a-InGaZnO<sub>4</sub> at a low density of 5.53 g/cm³, O atom (bonded to 1 In, 1 Ga and 1 Zn; 3.72 Å from the defect) at an O vacancy holding one H (charge +1; as H on metal; the missing O was bonded to 2 In and 1 Zn; nearest metals In at 1.9 Å, In at 2.0 Å, In at 3.2 Å, Zn at 3.4 Å and In at 3.4 Å)
functional: DFT-r2SCAN
remark: such values missed their lab check; a learned potential made the glass; includes a lasting rearrangement of the glass
C_Q (e²qQ/h) of ¹⁷O: 3.37 MHz
quadrupole asymmetry parameter η: 0.62